## Si2CN4 [Aea2], Cr on Si's site
r²SCAN results
Cr–N nearest-neighbour bond length for charge +2: 1.72 Å
magnitude of the Cr displacement from its lattice site for defect charge +2: 0.05 Å
Cr–N nearest-neighbour bond length for charge +1: 1.76 Å
magnitude of the Cr displacement from its lattice site for defect charge +1: 0.02 Å
Cr–N nearest-neighbour bond length for charge 0: 1.79 Å
magnitude of the Cr displacement from its lattice site for defect charge 0: 0.10 Å